Calculated properties

Crystal  Theory  Remark  Result
crystalline Ti3HfC4 on a-HfO2, with 7 interfacial O atoms per nm²  r2SCAN with HSE06 band edges  a learned potential made the glass; doubtful  hole barrier 4.126 eV
Ga2AsSb (110) covered by YSi  r2SCAN with HSE06 band edges  this method failed a lab check: a barrier's change between two contacts on one III–V crystal; this method failed a lab check: a barrier's change between two nitrides or other such compounds on Si or Ge  electron barrier 0.14 eV; hole barrier 0.27 eV
Fm-3m Ni(111) on P-3c1 Mg4Ta2O9(0001)  r2SCAN+rVV10  -  shortest distance across 2.74 Å; interface dipole 1.05 eV
P-43n Ag3PO4(110) on F-43m BAs(110)  r2SCAN+rVV10  -  work of separation 1.45 J/m²; shortest distance across 1.43 Å; interface dipole -0.64 eV
RhSb on AlGaN2(0001)  r2SCAN with HSE06 band edges  this method failed its lab check  electron barrier 1.10 eV; hole barrier 3.09 eV
hexagonal V2AlC (0001) on an orthorhombic YF3 (010) substrate  r2SCAN+rVV10 with HSE06 band edges  this method failed a lab check: a barrier's change between two metals on one substrate  electron barrier 3.23 eV; hole barrier 7.08 eV
orthorhombic SrSn (010)/hexagonal WSe2 (0001) interface  r2SCAN+rVV10  -  shortest distance across 3.15 Å; interface dipole -2.09 eV
AlN (0001) covered by Au5Sn  r²SCAN  -  interface energy 1.45 J/m²
I4/m Ga2Te5(100) on Pnnm Bi2O2S(021)  r2SCAN+rVV10  -  work of separation 0.21 J/m²; shortest distance across 3.37 Å; interface dipole -0.12 eV
tetragonal InGaP2 (112) [zincblende (110)]/cubic AlAs (110) interface  r2SCAN+rVV10  -  work of separation 1.94 J/m²; shortest distance across 2.36 Å; interface dipole 0.03 eV
Cr3Lu on a-HfO2  r²SCAN  a learned potential made the glass  work function of the parted electrode 3.170 eV; unrelaxed work of separation 3.281 J/m²
cubic LaTe (100) on a SiO2 (001) [P41212] substrate  r2SCAN+rVV10 with HSE06 band edges  this method failed a lab check: a barrier's change between two metals on one substrate  electron barrier 1.64 eV; hole barrier 5.92 eV